[r2SCAN] ZrCuGa [Imm2]: average volume per atom = 16.4 Å^3/atom
[r2SCAN] Ce6O5N [C2/m]: average volume per atom = 15.9 Å^3/atom
[r2SCAN] Ba3LuIr2O9 [P6_3/mmc]: average volume per atom = 14.3 Å^3/atom
[r2SCAN] Y2Pd4ZnAl3 [P-4m2]: average volume per atom = 18.3 Å^3/atom